Computed values

| Formula | System | Functional | Remark | K electron valley energy relative to the conduction band bottom in the undoped host [eV] | Change upon doping in the energy offset of the K conduction valley from the CBM [eV] | Undoped-host depth of the valence-band extremum at K below the valence-band edge [eV] | Variation with doping of the valence-band valley depth at K below the VB maximum [eV] |
|---|---|---|---|---|---|---|---|
| 2H-MoTe₂ (space group P63/mmc) with Br replacing 1.56% of the Te atoms (4.1×10²⁰ cm⁻³) | bulk layered crystal, periodic neutral dopants, undoped r2SCAN+rVV10 lattice, site symmetry 3m, no SOC | LAK on r2SCAN+rVV10 geometries | not checked against measurements; another form is close in energy, and other methods may prefer it | 0.171 | 0.004 | 0.025 | -0.002 |